HSE06 hybrid DFT gives wurtzite Al0.67Sc0.33N with Ga on 8.33% of the cation sites (stress-free, one quasi-random Al28Sc16Ga4N48 cell) a stiffened longitudinal acoustic velocity along c of 8.54 km/s.